Calculated properties

Compound, Symmetry, Case, Functional, Remark, Result
HfK2H6, P-62m, -, DFT (r2SCAN), -, bulk modulus 41 GPa
AgAu4Nb, P4/mmm, "(110) face, 6.1 Å film", r2SCAN+SOC, -, density of states within about 0.2 eV of the Fermi level 0.601 states/eV per atom
Bi2InCu2Se2O4, I4/mmm, "point defect Sn_In, 1 in 4", hybrid DFT (HSE06), -, density of states within about 0.4 eV of the Fermi level 0.175 states/eV per atom
In5NAsPSb2, Pm, -, TM, doubtful: it includes the strain energy of another functional's geometry, energy of formation 0.11 eV per atom